[r²SCAN+rVV10] tetragonal Y2CaO2(105) (space group I4/mmm, #139): work function φ = 3.04 eV